Computed values

wurtzite ZnO alloyed with Na and Al at 16.7% and 16.7% of the cation sites, respectively (zero pressure, one Zn32Na8Al8O48 SQS) was studied in GGA-PBEsol (remark: not checked against measurements; the gap is narrow, which makes responses unsure), where its piezoelectrically stiffened longitudinal sound velocity along the c axis equals 6.03 km s⁻¹. a cluster of 6 Au atoms on the clean β-Si3N4(0001) surface (most stable configuration found, no reaction with the surface) was studied in r2SCAN+rVV10 (remark: this method missed its lab check; the surface is metastable, as it has a lower form), where its cluster binding energy per atom vs. separated adatoms on the surface (positive = bound) equals 0.62 eV, its E_(N−1) + E_1 − E_N (adsorbed clusters and isolated adatom) equals 0.63 eV, its energy per atom relative to the bulk metal equals 0.42 eV, its average energy per atom needed to remove all atoms of the cluster from the surface to vacuum as free atoms equals 3.40 eV, its binding energy relative to separate adsorbed clusters of 4 and 2 atoms (positive if bound) equals 0.23 eV and its binding energy relative to separate adsorbed clusters of 3 and 3 atoms (positive if bound) equals -0.05 eV. The reaction Ru(EtCp)2 → C14H17Ru* + H* (by C-H scission, and then H2O leaves to the gas; Ru(EtCp)2 = bis(ethylcyclopentadienyl)ruthenium) at a full inhibitor layer of bis(dimethylamino)dimethylsilane (bound by SiMe2(NMe2)2 + H* → SiC4H12N* + C2H7N; 1.4 per nm²), less one molecule per cell, on Cu2O(100) model of the Cu native oxide, with 5.6 bridging OH sites per nm² (in-plane cell area 1.43 nm²) was studied in rev-vdW-DF2//r2SCAN+rVV10 (remark: not checked against measurements), where its ΔE_TS (vs. separated reactants) equals 0.55 eV, its activation energy from the adsorbed state equals 1.60 eV, its change in transition-state energy due to the inhibitor (inhibited − uninhibited, most favorable site on each) equals -0.15 eV, its energy of the adsorbed products relative to the separated reactants equals 0.20 eV and its reaction energy from the separated reactants to the separated products equals -0.16 eV. An O atom (bonded to 2 In and 1 Ga; 2.79 Å from the defect) at interstitial H (charge -1; as H on metal; nearest metals In at 1.7 Å, Ga at 1.9 Å, Ga at 2.9 Å, In at 3.4 Å and In at 3.5 Å) in InGaZnO4 in the amorphous phase was studied in r²SCAN (remark: such values missed their lab check; a learned potential made the glass; usually not the lowest form at this charge), where its C_Q (e²qQ/h) of ¹⁷O equals 5.28 MHz and its quadrupolar asymmetry parameter η_Q equals 0.51. Within HSE, the iron interstitial in zincblende Si0.5Ge0.5 (atomically ordered alloy, global-minimum geometry for each charge state q) (remark: not checked against measurements) is found to have a lowest principal value of the defect elastic dipole, q = +1, Fermi energy at the valence-band maximum (expansion positive) of 3.5 eV, an elastic dipole P_mid (intermediate eigenvalue, positive for outward expansion of the crystal), charge +1, E_F = VBM of 3.5 eV and a maximum eigenvalue of the elastic dipole tensor P_ij for q = +1 and E_F = E_VBM (positive = expansive) of 4.7 eV. Within scalar-relativistic r2SCAN, an isolated pair of neutral Sc and Zr atoms (lowest electronic state found, spin-unrestricted) is found to have a net unpaired electron count at an internuclear distance of 0.6 Å of 1, a net unpaired electron count at an internuclear distance of 0.7 Å of 1, a net unpaired electron count at an internuclear distance of 0.8 Å of 1, a net unpaired electron count at an internuclear distance of 0.9 Å of 1, a net unpaired electron count at an internuclear distance of 1 Å of 3 and a net unpaired electron count at an internuclear distance of 1.1 Å of 3. Within r²SCAN, O_i migration in Ni2Si (space group Pnma, orthorhombic) (at the highest-energy saddle point for 3D diffusion, O coordinated by 1 Si and 2 Ni) is found to have a Bader charge on O of -1.38 e and an oxygen atomic volume V from Bader partitioning of 8.7 Å³. gaseous Mg(thd)⁻ (anion of: (2,2,6,6-tetramethyl-3,5-heptanedionato)magnesium) was studied in ωB97M-V//ωB97X-D3(BJ), where its ground-state multiplicity equals 1. Within DD-PBE0, Cl interstitial in amorphous In2O3 (at a site where it rests at charge -1 as a chloride ion, with Cl bonded to In at 2.67 Å, In at 2.72 Å, In at 2.89 Å, In at 2.96 Å, Fermi level at the conduction band minimum, against ½Cl2) (remark: a learned potential made the glass; not checked against measurements; one site in one model) is found to have an E_f (q = -1) of 0.02 eV. Tetrakis(dimethylamido)hafnium adsorbed on a full inhibitor layer of methanesulfonic acid (bound by MeSO3H + OH* → CH3SO3* + H2O; 4.2 per nm²), less one molecule per cell, on amorphous HfO2 with 6.7 OH per nm² (1.19 nm² cell) was studied in optB88-vdW//r2SCAN+rVV10 (remark: not checked against measurements; one patch of a glass that a learned potential made; the reference layer relaxed to a lower form), where its energy of molecular adsorption, with negative values meaning bound equals -1.11 eV. The reaction Ru(hfac)2* + Hhfac(g) → Ru(hfac)3* + 0.5 H2(g) at the added Ru atom (originally bonded to 3 Ru) on (0001) surface of ruthenium with one adatom (1.57 nm² slab cell) was studied in r2SCAN+rVV10 (remark: not checked against measurements; crowded by its periodic images; its electronic state is in doubt), where its ΔE of ligand uptake equals -1.44 eV. Mg on Nb's site in B-Nb2O5 (space group C2/c) was studied in r²SCAN, where its d_NN(Mg–O) at q = -1 equals 1.94 angstrom, its displacement of Mg from the lattice site in charge state -1 equals 0.18 angstrom, its d_NN(Mg–O) at q = -3 equals 1.98 angstrom and its displacement of Mg from the lattice site in charge state -3 equals 0.13 angstrom.